First-principles data

compound  symmetry  system  expt.  theory  remark  result
SnSi5  Imm2  at 1.5 GPa  -  DFT (PBEsol)  -  lowest optical phonon frequency at Γ (imaginary shown as negative) 80.13 cm⁻¹
CaMgAsBr  Pmm2  -  -  DFT (PBE)  doubtful: differences from other cells or methods may come from unequal k-meshes, smearings or other settings  ε(0) 11
ZrN  P63/mmc  +3% biaxial strain in the (0001) plane  -  PET-OMAD-S (machine-learned potential)  -  energy difference ΔE with respect to the unstrained lattice 32.33 meV atom⁻¹; average in-plane stress (tensile positive) 14.32 GPa
PbGeZrTiO6  Pmm2  -  -  DFT (r2SCAN)  -  calculated band gap 2.0 eV
HfTiZr2O8  I-42m  +1.5% uniaxial strain along [001]  -  PET-OMat-S (machine-learned potential)  -  volume 11 Å³ per atom
FeCo2Sn3  Cmmm  -  -  MACE-MPA-0 (machine-learned potential)  -  bulk modulus K 118 GPa
Si2GeSn  Pmm2  -2.4% biaxial strain in the (001) plane  -  DFT (PBE)  -  energy difference ΔE with respect to the unstrained lattice 11.25 meV atom⁻¹; average in-plane stress (tensile positive) -3.025 GPa
VMoCl6  P-31m  -1% biaxial strain in the (10-10) plane  -  rVV10  -  volume 23 Å³ per atom
4H-SiC  -  started as P63mc (form 1)  density = 3.22 g/cm³ (4H, 298 K, from lattice parameters), a = 3.081, c = 10.085 Å (4H)  rev-vdW-DF2  -  theoretical density 3.187 g/cm³; mean NN distance 1.891 Å; lattice constant a 3.089 Å; lattice constant c 10.12 Å; minimum Si–neighbor distance d_min 1.890 Å
V3Mn3Sn2  Pm  at 5 GPa  -  DFT (PBEsol)  -  volume 14 Å³ per atom
YInN2  P4/mmm  +2% uniaxial strain along [110], other dimensions held  -  DFT (PBE)  -  mean NN distance 2.407 Å; d_min(Y–first shell) 2.407 Å; longest Y bond length in the first coordination shell 2.456 Å
V2SiN2S2  P-6m2  -  -  MACE-MPA-0 (machine-learned potential)  -  volume 12 Å³ per atom